Sr2Pd3Bi4 (Fmmm)
functional: r2SCAN+rVV10
reflectance at 450 nm: 50 %
reflectance at 550 nm: 49 %
reflectance at 633 nm: 50 %
reflectance at 650 nm: 49 %

Bi1 Ir1 Mg3 (Pmma)
functional: r2SCAN meta-GGA
reflectance at 450 nm: 47 %
reflectance at 550 nm: 50 %
reflectance at 633 nm: 49 %
reflectance at 650 nm: 49 %

Ba3 N3 W1 (P63/m)
functional: r2SCAN+rVV10
reflectance at 450 nm: 28 %
reflectance at 550 nm: 22 %
reflectance at 633 nm: 20 %
reflectance at 650 nm: 20 %

HgAsP (Cm)
functional: r2SCAN+rVV10
reflectance at 450 nm: 44 %
reflectance at 550 nm: 42 %
reflectance at 633 nm: 41 %
reflectance at 650 nm: 41 %

Cu2 Hf3 Pt1 (P-3m1)
functional: r2SCAN meta-GGA
reflectance at 450 nm: 40 %
reflectance at 550 nm: 52 %
reflectance at 633 nm: 56 %
reflectance at 650 nm: 58 %

Zr4Ga2Al9Si (Pmmm)
functional: r2SCAN meta-GGA
reflectance at 450 nm: 56 %
reflectance at 550 nm: 58 %
reflectance at 633 nm: 57 %
reflectance at 650 nm: 57 %

Co2 Cr1 Mn5 (I4/mmm)
functional: r2SCAN meta-GGA
reflectance at 450 nm: 55 %
reflectance at 550 nm: 52 %
reflectance at 633 nm: 53 %
reflectance at 650 nm: 53 %

Ag1 Hf1 In1 Mg1 (P4mm)
functional: r2SCAN meta-GGA
reflectance at 450 nm: 57 %
reflectance at 550 nm: 56 %
reflectance at 633 nm: 58 %
reflectance at 650 nm: 57 %